Calculated properties

Compound  System  Method  Remark  Magnitude of the vacuum potential step across the slab [eV]  ΔIP vs. bare film (bulk VBM reference, mean of both surfaces) [eV]
a free-standing (011) film of 8 cation layers cut from monoclinic (P21/c) Hf0.5Zr0.5O2  Hf and Zr in alternate planes, with 1 HF taken up on each face per 38 Å² cell  r2SCAN+rVV10  not checked against measurements; sensitive to the arrangement of H  0.06  1.29